Simulation summary

[HISS] CuAu3 (Pm-3m), Rh on the Au site (Rh(Au)), 1 out of 24: density of states within about 0.4 eV of the Fermi energy = 0.201 states/eV per atom
[r2SCAN] NiPd2Co4 (R3m), (11-20) facet, t_film = 3.9 Å: net magnetization = 1.36 μB/atom
[PET-OMat-S (machine-learned potential)] AlInN2 (Pna2_1), (010) facet, t_film = 10.0 Å: surface energy σ = 1.74 J/m²
[HSE06] Sn4Au2Pd (C2/m), (110) facet, t_film = 11.7 Å (remark: doubtful: it includes the strain energy of another functional's geometry): surface energy σ = 0.78 J/m²
[vdW-DF-C09] ZnNiPd2 (P4/mmm), Cd on the Zn site (Cd(Zn)), 1 out of 8 (remark: doubtful: it includes the strain energy of another functional's geometry): substitution energy = 0.91 eV
[r2SCAN] MoW5Ta2N8 (P1), neutral W vacancy (V(W)) (site 2 of 5), simulation box of 32 atoms: density of states within about 0.4 eV of the Fermi energy = 0.356 states/eV per atom
[PBEsol] Ti2NbTa3C6 (P3m1): lattice constant a = 3.112 Å, length of lattice vector c = 15.21 Å
[PBEsol] CuNi6Ge (P-6m2), neutral He interstitial (He(i)), simulation box of 24 atoms: density of states within about 0.4 eV of the Fermi energy = 1.190 states/eV per atom, spin polarization near the Fermi level = -21.63 %, net spin magnetic moment per cell = 3.781 μB, highest spin magnetic moment among all atomic sites = 0.251 μB
[r2SCAN] VZr2C (P6_3/mmc): net magnetization = 0.37 μB/atom
[PBEsol] WNi3 (P63/mmc), (0001) surface, 8.4 Å film: density of states within about 0.2 eV of the Fermi energy = 0.773 states/eV per atom
[HSE06] PbNi3 (Pm-3m): calculated band gap = 0.00 eV
[PBEsol] ZnBa2 (I4/mmm), (110) facet, t_film = 14.3 Å: density of states within about 0.2 eV of the Fermi energy = 1.098 states/eV per atom
[r2SCAN+D3(BJ)-ATM] AlLa3O6 (Cmc2_1), H on the O site (H(O)) (site 3 of 4), 1 out of 24: net spin magnetic moment per cell = 1 μB, highest spin magnetic moment among all atomic sites = 0.053 μB
[PET-OMat-S (machine-learned potential)] GeSb4S7 (P-3m1), neutral S vacancy (site 3 of 4), 36-atom cell, from the pure elements (remark: doubtful: it includes the strain energy of another functional's geometry): ΔE_f = 1.13 eV
[r2SCAN] 6H-ZnS, Sb on the Zn site (Sb(Zn)) (site 2 of 3), 1 out of 18: net spin magnetic moment per cell = 1 μB, highest spin magnetic moment among all atomic sites = 0.352 μB
[LDA] In3CuAu2Y2Ca (Amm2), (110) facet, t_film = 3.6 Å (remark: doubtful: it includes the strain energy of another functional's geometry): surface energy σ = 1.38 J/m²